First-principles data

PBE+U run on huntite-type B4Cr3GdO12 finished: cell volume per atom = 10.2 Å^3/atom
PET-OMat-S (machine-learned potential) run on ordered Sn0.25Ge0.75 in P6_3mc, +1.5% axial strain in the [0001] direction finished: cell volume per atom = 27.3 Å^3/atom
DFT (PBE) run on ordered CaZr0.5Ti0.5O3 in P4/mmm, constrained to the Sr2ZrTiO6 lattice finished: bulk modulus B = 142 GPa
DFT (PBEsol) run on WMoS2Te2, sheet, +1.2% biaxial strain in its plane finished: ionisation energy = 5.16 eV
DFT (PBE) run on AuMgPbY in F-43m, under biaxial strain of +2% in the (001) plane, other dimensions fixed finished: ΔE vs. the undeformed cell = 5.744 meV atom⁻¹, average in-plane stress (tensile positive) = 2.267 GPa
DFT (PBE) run on CoCuO2 in P4/mmm (remark: not the ground state; doubtful) finished: formation energy = -0.49 eV per atom
PET-OMat-S (machine-learned potential) run on theta-alumina in C2/m, +0.8% axial strain in the [010] direction finished: ΔE vs. the undeformed cell = 0.645 meV atom⁻¹, axial stress under uniaxial loading (tensile positive) = 2.690 GPa
HSE06@PBE run on ordered ZrS1.5Se0.5 in P3m1 finished: calculated lowest direct bandgap = 2.096 eV
DFT (PBEsol) run on C5Nb4V in R-3m, (11-20) plane strained biaxially by +2% finished: cell volume per atom = 10.9 Å^3/atom
DFT (PBEsol) run on Mg3S2Se in P-3m1, (11-20) plane strained biaxially by +2% finished: calculated lowest direct bandgap = 2.535 eV
DFT (PBEsol) run on rocksalt scandium nitride, +1% axial strain in the [001] direction finished: density = 4.351 g/cc, mean NN distance = 2.232 Å, shortest Sc–X distance (X in the first shell) = 2.232 Å, maximum first-shell bond length around scandium = 2.259 Å, mean transverse normal strain = -0.196 %; vs experiment: unstrained ScN (cubic, Fm-3m): density 4.21 g/cm³ (theoretical (fully dense) density)
SevenNet-l3i5 (machine-learned potential) run on ordered CdS0.875Se0.125 in P3m1 finished: formation energy = -0.64 eV per atom